Calculated properties

| compound | space group | case | functional | remark | result |
|---|---|---|---|---|---|
| Ti2RhN | R-3m, rhombohedral | - | r2SCAN | - | volume 12 Å^3/atom |
| In2Al2NAs3 | P-4m2, tetragonal | - | GFN1-xTB (tight binding) | - | volume 21 Å^3/atom |
| K3ClI2 | P-3m1, trigonal | - | HSE06 | - | formation energy -1.8 eV/atom |
| Cs4Ca2MgZnAs4 | I-42m, tetragonal | - | r2SCAN | - | formation energy -0.9 eV/atom |
| KNaPH | P3m1 | - | PBEsol | - | electron band mass 0.27 m_0 |
| Cr3N2 | R-3m | -2.4% uniaxial strain along [1-100] | HSE06 | - | volume 8 Å^3/atom |
| CaSnSSe | Pmm2, orthorhombic | - | PBEsol | - | softest optical mode frequency at q = 0 (negative if unstable) 35.99 cm^-1 |
| CdAg2TiS4 | I-4, tetragonal | - | AM05 | doubtful: it includes the strain energy of another functional's geometry | formation energy -0.6 eV/atom |
| CaLuS2 | P63/mmc | - | LDA (VWN) | - | electronic density of states near the Fermi level (within about 0.2 eV) 0.343 states/eV per atom |
| BaCuAlSi2 | I-4m2, tetragonal | +0.8% uniaxial strain along [001] | SevenNet-l3i5 (machine-learned potential) | - | elastic strain energy 0.237 meV per atom; axial stress under uniaxial loading (tensile positive) 0.468 GPa |
| Ca2AuO2Br | R-3m, rhombohedral | - | r2SCAN | - | lattice parameter a 3.797 angstrom; lattice parameter c 28.59 angstrom; D_calc 5.429 g/cm³; avg. NN distance r_NN 2.278 angstrom; min. O–1NN distance 2.013 angstrom; d_max from O to its first coordination shell 2.259 angstrom |
| SrSn2Br5Cl | Cm, monoclinic | - | MS1 | doubtful: it includes the strain energy of another functional's geometry | formation energy -1.3 eV/atom |
| AuAgBi4 | P4/mmm | - | PET-OMAD-S (machine-learned potential) | - | G_VRH 7.63 GPa; E_VRH 22.00 GPa; Poisson's ratio from the Hill-averaged bulk and shear moduli 0.441; polycrystalline P-wave velocity 2.549 km s⁻¹; transverse elastic wave velocity in the polycrystal 0.826 km s⁻¹; Debye temperature Θ_D from the average sound velocity 91.96 K |
| CsRbPb2I6 | Pmn21 | - | rMS-RPBEl | doubtful | hole effective mass m_h* harmonically averaged over directions 1.784 m_0 |
| Cu3ScAl2O6 | C2/m | - | r2SCAN | doubtful | hole effective mass m_h* harmonically averaged over directions 3.222 m_0 |
| PdRh2 | Immm, orthorhombic | - | PBEsol+DMFT | - | computed band gap 0.0 eV |